Simulation summary

compound & space group & method & remark & magnetic moment [μ_B/atom] \\
\hline
Sn4Ge4Cl3F13 & P1, #1 & r2SCAN+rVV10 & - & 0.00 \\
CeCo2Si2 (cerium cobalt silicide) & I4/mmm, #139 & r²SCAN & - & 0.09 \\
CaGa2O4 (calcium gallium oxide) & P2_1/m, #11 & r²SCAN & - & 0.00 \\
Rh9As8 (rhodium arsenide) & Fm-3m, #225 & r2SCAN+rVV10 & - & 0.00 \\
KNaLa14Ge7Te8 & R3m, #160 & r²SCAN & - & 0.00 \\
BaS (barium sulfide) & Pm-3m, #221 & r²SCAN & - & 0.00 \\
Rb2CaSnO4 (rubidium calcium tin oxide) & I-4, #82 & HSE06 & - & 0.00 \\
intermetallic Co15Ni2Sn & P4/mmm, #123 & r²SCAN & the magnetic order is undecided & 1.54 \\
Cs4TiO4 (cesium titanium oxide) & I-4, #82 & r²SCAN & - & 0.00 \\
Cr3Nb9S16 (chromium niobium sulfide) & P-6, #174 & r²SCAN & - & 0.00 \\
Th2N & P-3m1 & r²SCAN & - & 0.00 \\
K2HgSe2 & C2/m & r2SCAN+rVV10 & - & 0.00 \\
TiTaC2 & P4/mmm & r²SCAN & - & 0.00 \\
orthorhombic Fe3B & Pnma & r²SCAN & - & 1.79 \\
intermetallic NiCu2Sn3 & Cmmm, #65 & r²SCAN & - & 0.00 \\
RbRhGe & P4/nmm & r²SCAN & - & 0.00 \\
CsThCuPo3 & Pnma, #62 & r2SCAN+rVV10 & - & 0.00 \\
LiCuSi2B12 & P-1, #2 & r²SCAN & - & 0.00 \\
Sc4Ir7As6 (scandium iridium arsenide) & Im-3m, #229 & revTPSS & - & 0.00 \\
Mg3Ga6As8 (magnesium gallium arsenide) & Pmm2, #25 & r²SCAN & - & 0.00 \\
CsPt8Si8 (cesium platinum silicide) & I4_1/a, #88 & r²SCAN & - & 0.00 \\
Li2Pt3P (lithium platinum phosphide) & R-3m, #166 & r²SCAN & - & 0.00 \\
Rb13Ag2P5 (rubidium silver phosphide) & P6_3/mmc, #194 & r2SCAN+rVV10 & - & 0.00 \\
GdAg14Cd6InSn6Te14Se14 & P1, #1 & r2SCAN+rVV10 & the magnetic order is undecided & 0.12 \\
Ba8AcZn3Ta6O27 & P-31m, #162 & r²SCAN & - & 0.00 \\
Mn2Pd5I (manganese palladium iodide) & P-4m2, #115 & r²SCAN & - & 0.01 \\
CsBe2Al2SbTe4 & P-42_1m, #113 & HSE06+D3 & - & 0.00 \\
intermetallic Sc3PdAl2 & Fd-3m, #227 & r²SCAN & - & 0.13 \\
YIr2O6 (yttrium iridium oxide) & C2/m, #12 & r²SCAN & - & 0.00 \\
Ra3GaN3 (radium gallium nitride) & Pnma, #62 & r²SCAN & - & 0.00 \\
NdMg3 & Fm-3m & r²SCAN & 4f moments left out & 0.00 \\
Ag2VO2(AsO4) & P-1, #2 & r²SCAN & - & 0.00 \\